Simulation summary

## NiAl3 (nickel trialuminide) [Pnma]
PBE results
unit-cell parameter a: 6.595 angstrom
lattice parameter b: 7.410 angstrom
length of lattice vector c: 4.821 angstrom
density ρ: 3.937 g cm⁻³
nearest-neighbor distance averaged over all atoms: 2.448 angstrom
minimum distance between any two atoms: 2.446 angstrom
expt.: a = 6.61 Å (ε, oP16, on the paper's own axes), density 4 g/cm³